Calculations on CH2OH adsorbed on Ir(211) precovered with 1.8 CH2CHCH2 per nm² (1.09 nm² cell) with optB88-vdW//rev-vdW-DF2 (remark: the same calculation in rev-vdW-DF2 missed its lab check on clean surfaces; an adsorbed state may be short-lived) yield a shift in adsorption energy vs. the clean surface (positive if weaker) of 0.15 eV.

With RPBE ΔSCF on r2SCAN+rVV10 geometries, we obtain for an O atom (bonded to 3 Ta of the surface) of reacted HCOOH (split into CH2O (on Ta) and O (on Ta)) on bare θ-TaN(0001), ending in Ta (coverage 1.12 per nm²) (remark: not checked against measurements; the surface is metastable, as it has a lower form; other products may be lower) an O 1s binding energy shift relative to O bonded to C in gas-phase HCOOH (work function of the adsorbate-free surface added) of -3.36 eV.

Calculations on a shorted capacitor of polar (Pca21) HfO2 (001) between N-ended HfN(111) electrodes (8 cation planes thick, rock-salt HfN strained to fit the film, abrupt single-domain model, polarization counted from cubic fluorite) with r2SCAN+rVV10 (remark: not checked against measurements; the electrode is strained by up to 5.8%; an electrode reconstructed) yield a fraction of the bulk out-of-plane polarization retained at the center of the film of 106 %.

Calculations on Pmc21 MgZnO2 doped with 2.6×10^21 cm^-3 Ga on Zn sites (12.5% substitution) (ordered alloy, periodic array of neutral dopants, at the undoped r2SCAN lattice, no spin-orbit coupling) with LAK on r2SCAN geometries (remark: not checked against measurements) yield an E_V(doped) − E_V(undoped) with the host cores aligned of -0.115 eV, a VBM spectral weight of 88 %, a Ga-projected weight of the valence-band edge of 0.2 %, a host-core-aligned shift of the conduction band minimum (CBM) with doping of -0.194 eV, a spectral weight retained by the conduction band edge of 98 % and a Ga character of the CBM of 7.1 %.

Calculations on the recoil ejection of OH from the surface of hydroxylated MgO(111), with 13.1 bridging OH per nm² (kick along the outward normal to the group OH as a whole, which has 3 O-Mg bonds to the surface and whose O lies 0.96 Å below the highest atom, 0.91 nm² cell at 0 K) with HSE06 on r2SCAN geometries (remark: not checked against measurements) yield a ΔE for removal of neutral OH to infinity (all atoms frozen) of 5.77 eV.

With PBEsol ΔSCF on HSE06 geometries, we obtain for an O atom (bonded to 2 Si at 1.57 to 1.75 Å with an angle of 136°; 2.3 Å from the defect's centre; 3.1 Å into the amorphous SiO2 from the interface) at interstitial H (charge -1; 4.5 Å into the amorphous SiO2 from the interface) in a stack of SiO2/Si0.75Ge0.25(001) system with the in-plane lattice parameter fixed to that of Si (remark: atoms' shifts narrowly missed their lab check; one small model of the interface; the alloy is an ordered stand-in) an O 1s CLS vs. the same atom with the defect absent of -2.54 eV, an initial-state O 1s binding energy shift relative to the same atom in the defect-free structure of -2.22 eV and a final-state term of ΔE_B(O 1s) relative to the same atom in the defect-free model of -0.32 eV.

With PBEsol on HSE06 geometries, we obtain for Ca on Al's site next to Ca on Al's site in wurtzite AlN (P63mc) (charge 0, spin 1, about C1 symmetry, nucleus: N with 3 Al at 1.90 to 1.95 Å and 1 Ca at 2.19 Å, 3.4 Å from the atom with the most spin) an a_iso(¹⁴N) of 7.47 MHz, a ¹⁴N anisotropic hyperfine constant b (A∥ = a + 2b) of 12.4 MHz, a ¹⁴N nuclear quadrupole coupling constant of 3.02 MHz and a site spin magnetisation (Voronoi-cell integration) of 0.526 electrons.

With r2SCAN with half a core hole, we obtain for an O atom (neighbours Ga at 1.83 Å (which has 4 O), Zn at 1.90 Å (3 O), In at 2.10 Å (5 O); 2.88 Å from the defect) at an O vacancy (charge +2; the missing O was bonded to 2 Ga and 1 Zn; nearest metals Ga at 2.5 Å, Ga at 2.9 Å, Zn at 3.0 Å, Ga at 3.6 Å and In at 3.8 Å) in low-density amorphous InGaZnO4 (4.75 g/cm³) (1 eV broadening, energy scale calibrated to ZnO's measured peak) (remark: such values missed their lab check; a learned potential made the glass) an E_onset (O K-edge, σ = 0.25 Mb) of 532.44 eV, a normalized first moment of the O K-edge XAS spectrum over 528–548 eV of 538.83 eV, an O K-edge NEXAFS peak position (1st of 4) of 534.6 eV, a position of the 2nd of 4 oxygen K-edge absorption peaks of 539.3 eV, an O K-edge photoabsorption peak location (no. 3 of 4) of 543.2 eV and a position of the 4th of 4 absorption peaks at the O K edge of 546.7 eV.

Calculations on an anti-aligned MgCl2-on-PtSe2 bilayer in the AbC BaC registry (sites lettered from the bottom, anions in capitals, strained to a common lattice) with r2SCAN+rVV10 (remark: not checked against measurements) yield a valence band maximum with respect to the top-side vacuum level, at 0.10 of the Γ→K distance of -5.745 eV, a layer 1 contribution to the VBM (layers counted from the bottom) of 100 %, a layer 2 contribution to the VBM (layers counted from the bottom) of 0.00 %, an E_CBM(0.72 Γ→K) − E_vac (top side) of -4.194 eV, a proportion of the conduction-band-edge state localised in layer 1 from the bottom of 100 % and a proportion of the conduction-band-edge state localised in layer 2 from the bottom of 0.00 %.

With binary-encounter-Bethe (BEB) theory on G0W0 levels//ωB97X-D3(BJ), we obtain for gaseous SiCl3(Me-amd) (name: trichloro(N,N'-dimethylacetamidinato)silane) (remark: not checked against measurements) a Maxwellian electron-impact ionization rate coefficient at T_e = 2 eV of 6.5e-16 m³/s, a Maxwellian electron-impact ionization rate coefficient at T_e = 3 eV of 5.6e-15 m³/s, a Maxwellian electron-impact ionization rate coefficient at T_e = 5 eV of 3.8e-14 m³/s and a Maxwellian electron-impact ionization rate coefficient at T_e = 10 eV of 2e-13 m³/s.

Calculations on the surface step Al(CH3)2Cl* → Al(CH3)Cl* + CH3* on Al-terminated θ-CuAl2(001) with a preadsorbed dmap coverage of 2.2 nm⁻² (1.83 nm² cell, dmap: 1-dimethylamino-2-propoxide) with harmonic transition-state theory on RPBE//rev-vdW-DF2 (remark: the surface itself rearranges; the layer rearranges into a higher form than its reference, and a lower one may exist; getting through the layer probably has a higher barrier; may be too fast, as any rise to the separated fragments isn't counted) yield a log10 of the forward rate coefficient in s⁻¹ at 200 °C of 4.2, a log10 of the forward rate coefficient in s⁻¹ at 300 °C of 5.7, a log10 of the forward rate coefficient in s⁻¹ at 400 °C of 6.8 and a log10 of the probability of reaction per impinging gas molecule at 300 °C, provided the layer does not block it of -9.6.

Calculations on a C atom (in C4H12NSi; bonded to 2 H, N and C; one of 2 alike) of the adsorbed product of the step O-H* + SiH2(NEt2)2 → O-SiH2(NEt2)* + HNEt2 on Si(100)-2×1 surface saturated with H–Si–Si–OH dimers, all oriented the same way within a row (coverage 0.85 per nm²) with r2SCAN+rVV10 (remark: the surface is metastable, as it has a lower form; the product may have lower forms) yield a d_min(C–H) of 1.09 Å, a max. C-H bond distance of 1.10 Å, an interatomic distance between bonded C and N atoms of 1.48 Å, a length of the C–C bond of 1.52 Å and a vertical distance above the highest heavy atom of the adsorbate-free surface of 2.2 Å.

Calculations on Al_C-V_C in cubic C (Fd-3m, #227) (charge -2, spin 1/2, about C2h symmetry, nucleus: C with 4 C at 1.53 to 1.55 Å, 2.44 Å from the atom with the most spin, mean of 4 alike) with HSE06 hybrid DFT yield an A(¹³C) principal value (smallest in magnitude) of 7.12 MHz, an intermediate-magnitude principal value of the ¹³C hyperfine tensor of 7.24 MHz, a largest-magnitude principal value of the ¹³C hyperfine tensor of 12.8 MHz and a core-polarization contribution to the ¹³C isotropic hyperfine coupling constant of -1.86 MHz.

Calculations on an interstitial Si atom beneath the W(100) surface (1.2 Si atoms/nm², most stable site 2.15 to 4.3 Å deep) with r2SCAN+rVV10 on rescaled rev-vdW-DF2 geometries (remark: the same calculation in rev-vdW-DF2 missed its lab check on pure metals; metastable, as a structure with a displaced host atom lies over 1 eV lower) yield an absorption energy (Si taken from solid Si, negative if exothermic) of 7.40 eV and an energy with respect to surface-adsorbed Si of 9.74 eV.

With LAK on r2SCAN geometries, we obtain for an In atom (with a share of the trapped electrons; neighbours O at 2.11, 2.23, 2.27 and 2.30 Å; nearest metal In at 2.82 Å; 4.13 Å from the defect) at interstitial H (charge -1; as a hydroxyl; nearest metals Ga at 2.5 Å, Ga at 2.6 Å, In at 2.7 Å, In at 3.2 Å and Ga at 3.2 Å) in amorphous In-Ga oxide (In:Ga = 1:2) (remark: such values missed their lab check, which had only other elements; a learned potential made the glass; metals trap two of the electrons, and in HSE06 such forms are almost never as stable as charge +1) a ¹¹⁵In quadrupolar coupling constant C_Q of -350 MHz and an electric-field-gradient (EFG) asymmetry η of 0.51.

Calculations on the reaction Mo((CH3)3CN)2(N(CH3)2)2* → Mo((CH3)3CN)2(CH3NCH2)(N(CH3)2)* + H* on Mo(321) precovered with 9.0 NH per nm² (1.67 nm² cell) with RPBE//rev-vdW-DF2 (remark: the layer rearranges into a higher form than its reference, and a lower one may exist; the search may have missed a lower arrangement of the layer; any barrier to entering the layer is left out) yield an E_a,app (from the gas-phase reactant) of 1.39 eV.